Computed values

the gas-phase dissociation TiClI → TiI + Cl by ωB97M-V//ωB97X-D3(BJ) (remark: not checked against measurements) → bond dissociation energy at 0 K 5.00 eV
gaseous Rh(O)H2, name: dihydridooxorhodium by PBE0-D3(BJ)//ωB97X-D3(BJ) (remark: not checked against measurements) → vertical ionization energy 9.36 eV, adiabatic ionization energy (the cation is rearranged) 8.62 eV, vertical electron affinity 1.79 eV, adiabatic electron affinity 1.95 eV, anion vertical detachment energy 2.04 eV
amorphous Ga-Zn mixed oxide with a molar Ga-to-Zn ratio of 1:5, Zn atom (neighbours O at 1.94, 1.95, 1.98 and 2.00 Å; nearest metal Zn at 2.70 Å; 4.2 Å from the defect) at an O vacancy (charge +1; the missing O was bonded to 2 Ga and 1 Zn; nearest metals Ga at 1.4 Å, Ga at 1.7 Å, Zn at 2.6 Å, Zn at 3.1 Å and Zn at 3.2 Å) by HSE06 on r2SCAN geometries (remark: a learned potential made the glass; the structure isn't a minimum in HSE06; this form is never the stable one in HSE06) → net s spin on the atom (in its PAW sphere) 0.002 electrons, net p spin on the atom (in its PAW sphere) 0.005 electrons, net d spin on the atom (in its PAW sphere) 0.004 electrons
a free-standing (100) film of 6 cation layers cut from rutile (P42/mnm) TiO2, 2×2 cell, with 1 × (O replaced by 2 F) on each face per 54 Å² cell by PBEsol on r2SCAN+rVV10 geometries (remark: not checked against measurements) → surface energy (mean of both faces, relative to the crystal and free HF and H2O at 0 K) 0.40 J/m², energy change from the bare film (per O replaced by 2 F, taking up HF and giving off H2O, negative if favorable) -1.404 eV, magnitude of the difference between its faces' vacuum levels 0.03 eV